Calculations on NaMnAs (space group P4/nmm) (-1.2% biaxial strain in the (110) plane) with TASK yield a conduction-band effective mass of 1.63 m0.

With PBEsol, we obtain for bismuth sodium titanate (space group P4/mmm) (remark: doubtful) a conduction-band effective mass of 0.67 m0.

With revTPSS, we obtain for cubic PZO (space group Pm3̄m) a conduction-band effective mass of 0.26 m0.

Calculations on barium gallate (space group Cc) with LDA yield a conduction-band effective mass of 0.36 m0.

Calculations on Ruddlesden-Popper strontium orthostannate (space group I4/mmm) (+1.6% biaxial strain in the (110) plane) with mBJ yield a conduction-band effective mass of 0.44 m0.

With LDA, we obtain for Cd2Zn3S3Se2 (space group R3m) (+1.6% biaxial strain in the (0001) plane, other dimensions held) a conduction-band effective mass of 0.11 m0.

Calculations on SbScSe₂Te (space group R3m) with r2SCAN+D3(BJ)-ATM (remark: doubtful) yield a conduction-band effective mass of 0.54 m0.

With r2SCAN, we obtain for Ag5PS4Cl2 (space group Amm2) a conduction-band effective mass of 0.26 m0.

Calculations on Pb₃SnTi₂O₉ (space group Cm) (+0.5% uniaxial strain along [010]) with LDA (remark: doubtful: the cell may not be fully relaxed) yield a conduction-band effective mass of 1.21 m0.

Calculations on Mg₆CdZnO₈ (space group C2/m) (+2.25% uniaxial strain along [100], other dimensions held) with PBE yield a conduction-band effective mass of 0.32 m0.

Calculations on WMoSe₂Te₂ (space group P3m1) (+2.25% biaxial strain in the (0001) plane) with LDA (remark: doubtful) yield a conduction-band effective mass of 0.53 m0.

With PBE, we obtain for Pb₂SnTiO₆ (space group R3m) (remark: doubtful) a conduction-band effective mass of 0.97 m0.

Calculations on La₂AlLuO₆ (space group Pm) with PBE yield a conduction-band effective mass of 0.53 m0.

With GLLB-SC, we obtain for W₃MoS₄Se₄ (space group P3m1) (-3% biaxial strain in the (0001) plane) a conduction-band effective mass of 0.45 m0.

With PBEsol, we obtain for Mg₃Al₂O₆ (space group R3m) (+1.6% biaxial strain in the (0001) plane) a conduction-band effective mass of 0.33 m0.

Calculations on silicon carbide (space group P6̄m2) (+1% uniaxial strain along [1-100]) with GFN1-xTB (tight binding) yield a conduction-band effective mass of 0.84 m0. Measurements on unstrained SiC (alpha, wurtzite, P63mc) find an electron mass of 0.6 m_e (300 K).